## tetragonal Au2Nb3 [I4/mmm, No. 139], substitutional zinc impurity at the gold site (Zn_Au), 1 in every 10 substituted
SOGGA results
DOS near EF (about ±0.4 eV): 0.633 states/eV per atom

## tetragonal ordered ZnGe0.5Si0.5N2 [I-4, No. 82], substitutional indium impurity at the germanium site (In_Ge), 1 in every 4 substituted
HSE06 results
remark: doubtful: it includes the strain energy of another functional's geometry
energy of substitution: 3.62 eV

## orthorhombic AlGd3O6 [Cmc2_1, No. 36], neutral vacancy on the gadolinium sublattice (V_Gd) (site 2 of 2), 40-site supercell
HSE06 results
remark: doubtful
calculated largest gap near EF: 4.480 eV
calculated energy separation between the highest filled and lowest empty states: 0.000 eV
total magnetic moment per cell: 74 Bohr magnetons
largest local magnetic moment (spin contribution): 6.850 Bohr magnetons

## orthorhombic NiPt6Co2 [Fmmm, No. 69], (010) face, d_slab = 5.6 Å
r²SCAN+rVV10 results
electron work function: 5.34 eV

## alpha-Cu2BaSe2, (001) face, d_slab = 16.0 Å
PBEsol results
IP: 2.95 eV

## monoclinic Sc5NO5 [C2/m, No. 12], neutral vacancy on the scandium sublattice (V_Sc) (site 1 of 3), supercell size: 33 atoms, reference: pure elements
vdW-DF results
remark: doubtful: it includes the strain energy of another functional's geometry
formation energy: 1.70 eV

## ZrHf2S4Se2, freestanding sheet
r2SCAN results
unit-cell parameter a: 3.704 angstrom
lattice parameter b: 19.24 angstrom
thickness between the outermost atoms: 3.038 angstrom

## hexagonal CdO [P6_3/m, No. 176], (0001) face, d_slab = 7.4 Å
LDA results
IP: 6.10 eV

## Mg2RhBiO6 [R3], neutral Bi interstitial, 40-atom cell
mBEEF results
calculated largest gap near EF: 1.150 eV
calculated energy separation between the highest filled and lowest empty states: 0.000 eV

## orthorhombic GaNi2Y2 [Immm, No. 71], (010) face, d_slab = 13.2 Å
PBEsol results
electron work function: 3.87 eV

## In2Ga4PSb5 [P3m1], Sn substituting for Sb (site 2 of 5), 5% Sn
r²SCAN+D3(BJ) results
remark: doubtful
total magnetic moment per cell: 0.406 Bohr magnetons
largest local magnetic moment (spin contribution): 0.024 Bohr magnetons

## NaAg2Tl3S6 [C2/m]
PBEsol+D3(BJ) results
remark: doubtful: it includes the strain energy of another functional's geometry
energy of mixing ΔE_mix (reference states: AgTlS2 and NaTlS2, both in space group R-3m): 12.97 meV/atom

## triclinic LiCl2 [P-1, No. 2]
r2SCAN results
remark: doubtful: it relaxed to a cell whose proportions differ from the given one's by over 8%
mean atomic volume: 23.8 Å3/atom

## hexagonal SnCoTi [P6_3/mmc, No. 194]
PBEsol results
DOS near EF (about ±0.4 eV): 0.884 states/eV per atom

## tetragonal NiTa [P4/nmm, No. 129], (001) face, d_slab = 5.8 Å
PBEsol results
electron work function: 4.61 eV

## CaP3 [C2/m]
mBEEF results
remark: doubtful: it includes the strain energy of another functional's geometry
formation energy from the elements: -0.69 eV atom⁻¹

## rhombohedral ordered Sc0.2In0.6Ga0.2N [R3m, No. 160]
AM05 results
average electron effective mass: 0.11 mₑ

## tetragonal Zr2HfCN2 [I4/mmm, No. 139], (110) face, d_slab = 9.1 Å
LDA results
remark: doubtful: it includes the strain energy of another functional's geometry
surface formation energy: 1.86 J m-2

## InAlPSb [P3m1], neutral Sb-on-In antisite, 36-atom cell, from the pure elements
LDA results
remark: doubtful: it includes the strain energy of another functional's geometry
formation energy: 1.21 eV

## SrPdP [P213], In substituting for Pd, 1 in 8
r2SCAN results
energy of substitution: 1.69 eV

## PbFCl-type GdOCl, (100) face, d_slab = 3.9 Å
r2SCAN results
surface formation energy: 0.49 J m-2

## hexagonal AuTi4C2As [P-6m2, No. 187]
HSE06 results
DOS near EF (about ±0.2 eV): 0.535 states/eV per atom

## Hf3Ru2Ni [P4/mmm]
PBEsol results
DOS near EF (about ±0.2 eV): 0.680 states/eV per atom
arithmetic mean of the Voigt and Reuss shear moduli: 78.09 GPa
E_VRH: 206.4 GPa
elastic stiffness constant C11: 327.1 GPa
elastic stiffness constant C12: 127.2 GPa
elastic stiffness constant C13: 140.4 GPa

## hexagonal Ni3Sc2Ge [P6_3/mmc, No. 194]
PET-OMat-S (machine-learned potential) results
formation energy from the elements: -0.66 eV atom⁻¹

## Sc5SnTe5 [C2/m], (100) surface, 6.1 Å film
PBEsol results
surface formation energy: 1.15 J m-2

## KCd2Zn2As3 [R-3m], (11-20) surface, 6.3 Å film
HSE12 results
IP: 4.78 eV

## trigonal SnPtLa [P31m, No. 157], substitutional aluminum impurity at the tin site (Al_Sn), 1 in every 9 substituted
PBEsol results
energy of substitution: 0.01 eV

## inverse Heusler CoFe2Ge, substitutional silicon impurity at the germanium site (Si_Ge), 1 in every 8 substituted
r2SCAN results
unit-cell parameter a: 5.675 angstrom
average distance from the dopant site to its 8 nearest neighbors: 2.423 angstrom
relative change in volume per atom: -0.753 %

## WB [C2/c], Pb substituting for W, 1 in 14
HSE06 results
DOS near EF (about ±0.4 eV): 0.320 states/eV per atom

## orthorhombic ordered MgCo2As1.5P0.5 [Amm2, No. 38]
PBEsol results
crystal density: 6.313 g/cm^3
avg. NN distance rNN: 2.367 angstrom
unit-cell parameter a: 5.529 angstrom
lattice parameter b: 5.482 angstrom
c-axis length: 9.373 angstrom
average distance between P and its 5 nearest neighbours: 2.210 angstrom

## tetragonal Al2BaGe2 [I4/mmm, No. 139], substitutional tin impurity at the germanium site (Sn_Ge), 1 in every 10 substituted
PBEsol results
unit-cell parameter a: 4.302 angstrom
c-axis length: 12.49 angstrom
average distance from the dopant site to its 4 nearest neighbors: 2.758 angstrom
relative change in volume per atom: 1.754 %

## tetragonal CuPdPtFe [I-4m2, No. 119], neutral vacancy on the palladium sublattice (V_Pd), supercell size: 32 atoms, reference: pure elements
mBEEF results
remark: doubtful: it includes the strain energy of another functional's geometry
formation energy: 1.96 eV